{"formula": "aqueous oxidation of the Si-H bond of SiH(NH2)2-H (a cluster model of hydrogen-rich nitride or polysilazane) by HO2⁻", "case": "3 further explicit waters, etchant at 1 mol/L, multistep oxidation", "xc": "ωB97M-V/SMD//B3LYP-D4", "remark": "this method missed its lab check", "electronic complexation energy (reactant complex minus separated reactants) [kJ/mol]": -35.9, "ΔE_elec of TS1 (Si–O formation, H transfer) vs. separated reactants [kJ/mol]": -8.9, "electronic energy of the first intermediate (adduct) relative to the separated reactants [kJ/mol]": -52.2, "relative electronic energy of TS2 (H transfer, separated reactants as zero) [kJ/mol]": -35.1, "electronic energy of the second intermediate (adduct) relative to the isolated reactants [kJ/mol]": -69.2, "electronic energy of the third transition state relative to the separated reactants (Si-O forms and 2 H transfers) [kJ/mol]": -14.2}
{"formula": "gaseous AlMe(NMe2)2", "case": "name: bis(dimethylamido)(methyl)aluminium", "xc": "G0W0@ωB97X-D3(BJ)//ωB97X-D3(BJ)", "vertical ionization energy from occupied level 1 (counted from the HOMO, degenerate levels as one) [eV]": 8.1}
{"formula": "InP", "sg": "F-43m, No. 216", "case": "In PKA, bonded to 4 P, 144-atom cell at 0 K, kicked along [-1 -0.72 0.65], 11° from pointing at a bonded neighbour, on a line that passes 0.5 Å from the P atom 2.5 Å ahead, one trajectory after a recoil of 17.2 eV", "xc": "RPBE on r²SCAN geometries", "remark": "not checked against measurements", "stored energy of the relaxed damage [eV]": 5.58}
{"formula": "Ga_Mo point defect in suspended monolayer 2H-MoSe2", "xc": "rev-vdW-DF2", "remark": "such values missed their lab check", "(+1/0) charge transition level above the VBM [eV]": -0.07, "(+1/0) charge transition level below the CBM [eV]": 1.56, "absolute (+1/0) transition level (vacuum level = 0) [eV]": -5.60, "(0/−1) charge transition level above the VBM [eV]": 0.85, "(0/−1) charge transition level below the CBM [eV]": 0.64, "absolute (0/-1) transition level (vacuum level = 0) [eV]": -4.68}
{"formula": "cubic Y2O3", "sg": "Ia-3", "case": "Al on Y's site next to Si on Y's site, charge 0, spin 1/2, on the Y site with 6 O at a mean 2.28 Å and the Y site with 6 O at a mean 2.28 Å, about C1 symmetry, nucleus: O with 4 Y at 2.22 to 2.30 Å, 4.18 Å from the atom with the most spin", "xc": "HSE06 hybrid DFT", "remark": "this charge is never the stable one", "¹⁷O A-tensor eigenvalue of smallest magnitude [MHz]": -11.7, "intermediate-magnitude principal value of the ¹⁷O hyperfine tensor [MHz]": -12.1, "¹⁷O A-tensor eigenvalue of largest magnitude [MHz]": -19.8, "core-polarization contribution to the ¹⁷O isotropic hyperfine coupling constant [MHz]": 1.57}
{"formula": "Pd(111) (clean surface)", "case": "C atom (in C2H6Al; bonded to 3 H and Al, and to Pd of the surface) of the adsorbed product of the step AlMe3 → AlMe2* + Me*, coverage 0.95 per nm²", "xc": "PBEsol ΔSCF on r²SCAN+rVV10 geometries", "remark": "its lab check passed, but had no case like this; the product may have lower forms", "C 1s core-level binding energy relative to E_F (calibrated against one experimental peak) [eV]": 283.46}
{"formula": "cleavage of the Ge–Ge bond in the Ge cluster model GeH2(GeH3)-GeH3 by aqueous OH⁻", "case": "no further explicit waters, etchant at 1 mol/L, an alternative to the lowest path found, direct path with no adduct", "xc": "DLPNO-CCSD(T)/CBS//B3LYP-D4 plus ωB97M-V/SMD solvation", "remark": "this method missed its lab check; with so few waters the barrier may be far off; ωB97M-V's barriers for Ge and SiGe are far above those from measured etch rates", "Gibbs free energy barrier at 25 °C (largest rise from the reactants or any preceding minimum) [kJ/mol]": 86.3}
{"formula": "aqueous-phase [Co(C2H4NO2)(OH)(H2O)3]+", "case": "octahedral, singlet, ligand bound by 1 amine N and 1 carboxyl O; ligand, in any protonation state: glycinate", "xc": "B3LYP-D4/C-PCM with no outer waters", "highest normal-mode frequency (harmonic) [cm-1]": 3801}